Computed values

[RPBE on r2SCAN geometries] Ta-site Sn in amorphous TaB₂, averaged over sites (remark: not checked against measurements; a learned potential made the glass; some hops end in hardly any well; only 2 sites gave a value; sites were chosen for an easy hop of the host's atom): barrier to hop into a neighbouring Ta vacancy = 0.84 eV, activation energy of the vacancy hop relative to Ta's own (barrier difference less binding) = -2.07 eV
[RPBE on r2SCAN geometries] P on Ta's site in amorphous Ta40W35Si25, mean over sites (remark: not checked against measurements; a learned potential made the glass; only 1 site gave a value; sites were chosen for an easy hop of the host's atom): barrier to hop into a neighbouring Ta vacancy = 0.28 eV
[PBEsol on r2SCAN geometries] Ta-site B in amorphous Ta₄N, averaged over sites (remark: not checked against measurements; a learned potential made the glass; sites were chosen for an easy hop of the host's atom): barrier to hop into a neighbouring Ta vacancy = 1.05 eV